First-principles data

When MgAlGaGeN4 (Ima2) is calculated with DFT-PBEsol, the volume per atom is 11.4 Å3/atom. When In₂AlSb₃ (Cm, #8) is calculated with PET-OMat-S (machine-learned potential), the volume per atom is 26.8 Å3/atom.